Simulation summary

gas-phase dissociative electron attachment e⁻ + ZnEtCl → ZnCl⁻ + C2H5 | PBE0-D3(BJ)//ωB97X-D3(BJ) (remark: not checked against measurements) | thermochemical threshold at 0 K 0.76 eV
a-TiO<sub>2</sub> with a surface OH coverage of 4.1 per nm², reaction C2H5O* → C2H4 + O* + H* at a full inhibitor layer of ethanol (bound by EtOH + OH* → C2H5O* + H2O; 4.1 per nm²), 1.46 nm² cell | transition-state theory on rev-vdW-DF2//r²SCAN+rVV10 (remark: r2SCAN+rVV10 missed its lab check on layers' densities and losses; one patch of a glass that a learned potential made; the loss may only thin the layer) | log10 of the net rate per site in s⁻¹ at 150 °C, for this reaction in the absence of competing ones -4.9 | log10 of the net rate per site in s⁻¹ at 250 °C, for this reaction in the absence of competing ones -1.6 | log10 of the net rate per site in s⁻¹ at 350 °C, for this reaction in the absence of competing ones 0.6 | log10 of the net rate per site in s⁻¹ at 450 °C, for this reaction in the absence of competing ones 2.3
amorphous Ga-Zn oxide (Ga:Zn = 1:1), O vacancy (charge +1; the missing O was bonded to 1 Ga and 3 Zn; nearest metals Ga at 1.8 Å, Zn at 2.1 Å, Zn at 2.7 Å, Ga at 2.8 Å and Zn at 3.1 Å) | LAK on r²SCAN geometries (remark: not checked against measurements; a learned potential made the glass; this form is never the stable one in HSE06) | In, Ga and H hyperfine-induced ESR width (SD of the full spectrum about its centre) 121.5 mT | root-mean-square width of the entire electron spin resonance spectrum arising from indium, gallium and hydrogen hyperfine interactions (neglecting the nucleus that broadens it most) 4.2 mT | spin delocalization (participation ratio, fraction of the ~160-atom cell) 0.029
the reaction Ni(Me-amd)2* → Ni(CH3NC(CH3)NCH2)(Me-amd)* + H* on Ni-terminated δ-Ni2Si(100) (axes b < a < c), Me-amd: N,N'-dimethylacetamidinate | RPBE//rev-vdW-DF2 (remark: this method puts whole depositions too far uphill) | reaction energy for separately adsorbed reactants and products 0.19 eV
reaction W((CH3)3CN)2(N(CH3)2)2* + O* → W((CH3)3CN)2(CH3NCH2)(N(CH3)2)* + OH* on W(110) | rev-vdW-DF2 (remark: this method missed its lab check) | reaction barrier referenced to the separately adsorbed reactants 1.63 eV
amorphous indium gallium zinc oxide with an atomic ratio of In:Ga:Zn = 2:2:1, O atom (bonded to 2 In and 1 Ga; to 2 In, 1 Ga and 1 Zn without the defect; 2.05 Å from the defect) at interstitial H (charge +1; as a hydroxyl; nearest metals Ga at 2.4 Å, In at 2.5 Å, Zn at 2.8 Å, Ga at 2.9 Å and In at 3.4 Å) | DFT-r2SCAN (remark: such values missed their lab check; a learned potential made the glass) | ¹⁷O quadrupolar coupling constant C_Q 4.33 MHz | η<sub>Q</sub> 0.79
aqueous cleavage of the Si-O bond of SiH2(OH)-OSiH3 (a cluster model of hydrogen silsesquioxane) by water (helped by H3PO4), 3 further explicit waters, etchant at 1 mol/L, associative path | r²SCAN-D4/SMD//B3LYP-D4 (remark: this method missed its lab check) | ΔG<sub>RC</sub> relative to isolated reactants (T = 25 °C) 25.7 kJ mol⁻¹ | Gibbs free energy of the first transition state (Si-O bond formation) relative to the separated reactants at 25 °C 50.0 kJ mol⁻¹ | ΔG(INT) vs. separated reactants (adduct, 25 °C) 48.9 kJ mol⁻¹ | ΔG‡ of TS2 (Si–O scission with 4 H transfers, 25 °C) measured from the separated reactants 58.1 kJ mol⁻¹ | Gibbs energy ΔG of the post-reactive complex relative to the reactants at infinite separation (25 °C) 31.1 kJ mol⁻¹
3C-silicon carbide (space group F-43m, no. 216), Be on the Si site (Be<sub>Si</sub>), in its lowest form at each charge | DFT-r2SCAN (remark: not checked against measurements) | lowest eigenvalue of the elastic dipole tensor in charge state -1, with the Fermi level at the VBM (positive for lattice expansion) -1.5 eV | elastic dipole P<sub>mid</sub> (intermediate eigenvalue, positive for outward expansion of the crystal), charge -1, E<sub>F</sub> = VBM 0.6 eV | most positive principal value of the elastic dipole tensor for charge state -1, Fermi level pinned at the VBM (positive for an expansive defect) 0.6 eV
the gas-phase dissociation BiF → Bi + F | PBE0-D3(BJ)//ωB97X-D3(BJ) (remark: not checked against measurements) | dissociation energy at 0 K 3.86 eV
gas-phase dissociation TiCpBr⁺ → TiCp + Br⁺ | ωB97M-V//ωB97X-D3(BJ) (remark: not checked against measurements; a ground state's spin is unsure) | reaction energy for dissociation at 0 K 9.70 eV
a-InGaZnO<sub>4</sub> (low density, 5.24 g/cc), O atom (bonded to 2 Ga and 2 Zn; 2.85 Å from the defect) at an O vacancy holding one H (charge -1; as H on metal; the missing O was bonded to 2 Ga and 1 Zn; nearest metals Ga at 1.8 Å, Zn at 2.0 Å, Ga at 2.8 Å, Zn at 3.1 Å and Zn at 3.6 Å) | HSE06 on r²SCAN geometries (remark: such values missed their lab check; a learned potential made the glass; it may ionize in a larger cell; metals trap two of the electrons, and in HSE06 such forms are almost never as stable as charge +1) | ¹⁷O quadrupolar coupling constant C_Q 2.36 MHz
otherwise clean silicon (001)-(2×1) surface, reaction CH3* + H* → CH4(g) (recombinative desorption) at neighbouring atoms of two dimers in one row (Si-CH3 and Si-H), 2.36 nm² cell | RPBE//r²SCAN+rVV10 (remark: r2SCAN+rVV10 missed its lab check on barriers) | forward activation energy 2.55 eV | ΔE‡_rev (adsorbed products) 1.47 eV
one Mg atom on a perfect hexagonal SiO<sub>2</sub> bilayer sheet without a substrate | rev-vdW-DF2 on r²SCAN+rVV10 geometries (remark: not checked against measurements) | penetration barrier through the sheet from the landing site 1.32 eV
clean TiN (100) facet, reaction Mo(PhEt)2 → C16H19Mo* + H* (by C-H scission, on the surface's metal atoms; Mo(PhEt)2 = bis(ethylbenzene)molybdenum) at a full inhibitor layer of pyridine (bound by pyridine → C5H4N* + ½ H2; 4.5 per nm²), less one molecule per cell,, 1.78 nm² cell, gas at 10 Pa | transition-state theory on optB88-vdW//r²SCAN+rVV10 (remark: not checked against measurements; an unconfirmed saddle; other bonds change too; with estimated vibrations) | log10 of the backward rate constant (s⁻¹) at 250 °C -1.8
slab model of the monoclinic ZrO<sub>2</sub> (-111) surface (P21/c, free-standing, 5 cation layers), with 3 HCl taken up on each face per 44 Å² cell | r²SCAN+rVV10 (remark: not checked against measurements) | specific surface energy (mean of both faces, relative to the crystal and free HCl at 0 K) -0.3 J m-2 | relative energy ΔE taking the bulk m-phase (P21/c) and isolated HCl at 0 K as zero -74.5 meV per cation | ΔE<sub>ads</sub> per HCl vs. the bare slab (exothermic if negative) -1.506 eV
Zn<sub>0.67</sub>Mg<sub>0.33</sub>O in the wurtzite structure with 6.25% of its O atoms removed without charge compensation, stress-free, one quasi-random Zn32Mg16O45 cell | DFT-r2SCAN (remark: not checked against measurements) | static relative permittivity ε<sub>r</sub> normal to c at constant strain 8.27 | static dielectric constant parallel to c at constant strain, ε<sub>∥</sub>^S 9.31
ZB gallium arsenide, Cr on the Ga site (Cr<sub>Ga</sub>), net spin 3 μB at charge 0 and 4 μB at charge -1 | DD-r²SCAN (remark: from an extrapolated curve; such barriers missed their lab check, and real ones can be far lower) | classical barrier to electron trapping by the defect in charge state 0, from configuration-coordinate curves 0.45 eV | classical h⁺ capture barrier (CCD curve crossing, q<sub>initial</sub> = -1) 0.77 eV
a-HfO<sub>2</sub> with a surface OH coverage of 6.7 per nm², full inhibitor layer of methanesulfonic acid (bound by MeSO3H + OH* → CH3SO3* + H2O), 1.19 nm² cell, 4.2 molecules per nm² | r²SCAN+rVV10 (remark: one patch of a glass that a learned potential made) | highest occupied level of the slab relative to vacuum -5.41 eV | slab CBM vs. vacuum -1.10 eV
gas-phase dissociative ionization e⁻ + AcOEt → OEt⁺ (rearranged) + CH3CO + 2 e⁻, parent molecule: ethyl acetate | PBE0-D3(BJ)//ωB97X-D3(BJ) | thermochemical threshold at 0 K 10.47 eV
Si<sub>40</sub>O<sub>70</sub> model of amorphous SiOₓ with x = 1.75, reaction Si-Si + H2O → Si-OH + H-Si of one molecule with one Si-Si bond, at one 2.32 Å bond picked for a low transition state and as typical, with the attacked Si bonded to 3 O and 1 Si, and the leaving Si to 3 O and 1 Si at angles of 103°, 111° and 119° to the bond | r²SCAN+rVV10 (remark: not checked against measurements; the glass is a bond-switching model) | E(pre-reaction complex) − E(empty glass) − E(free molecule) -0.52 eV
amorphous Si:H at 10 at.% H concentration (cell composition H<sub>12</sub>Si<sub>108</sub>), reaction Si-H + HF → Si-F + H2 of one molecule with one Si-H bond, at the bond with the lowest transition state found | rev-vdW-DF2 on r²SCAN+rVV10 geometries (remark: barely checked against measurements; a learned potential made the glass; probably about 0.2 eV too low, to judge by coupled cluster on molecules) | barrier height from the molecule's lowest-energy configuration adjacent to the bond 1.34 eV
gas-phase dissociative ionization e⁻ + MeOCH2CH2OMe → CH3OCH2CH2⁺ (rearranged) + OCH3 + 2 e⁻, parent molecule: 1,2-dimethoxyethane | ωB97M-V//ωB97X-D3(BJ) | thermochemical threshold at 0 K 9.42 eV
O adlayer on the mixed Al/Co-terminated CoAl(110) surface, 0.91 nm² cell | rev-vdW-DF2 | work function at an adsorbate density of 8.8 nm⁻² 6.02 eV | mean Bader partial charge summed over each adsorbate, at 8.8 adsorbates per square nanometer -1.46 e | work function at an adsorbate density of 11.0 nm⁻² 6.22 eV | mean Bader partial charge summed over each adsorbate, at 11.0 adsorbates per square nanometer -1.48 e
gas-phase reaction PbF⁻ → Pb⁻ + F | ωB97M-V//ωB97X-D3(BJ) (remark: not checked against measurements) | reaction energy for dissociation at 0 K 4.63 eV